Computed values

Cs₂LiBiF₆ (space group No. 225), non-spin-polarized by r2SCAN+rVV10 -> density 5.77 g/cm³, cohesive energy 4.01 eV/atom
Ca₄Mn₂As₂Te₃ (space group No. 164) by HSE -> computed band gap 1.37 eV
Na2YbCdSb2 (space group Pmc21) by HSE -> computed band gap 0.80 eV
RbAl(OH)₄ (space group No. 82) by r2SCAN+rVV10 -> computed band gap 5.48 eV
HoBi₂O₄I (space group No. 123) by GGA-PBE -> formation energy -1.91 eV per atom
YB6 (space group Pm-3m) by r²SCAN -> shear modulus 86.3 GPa, Young's modulus 223 GPa [experiment: Young's modulus = 383 GPa]
LuTi₂Ga₄ (space group No. 139) by r²SCAN -> formation energy -0.58 eV per atom
Nb₃F₁₄ (space group No. 12) by r²SCAN -> computed band gap 1.22 eV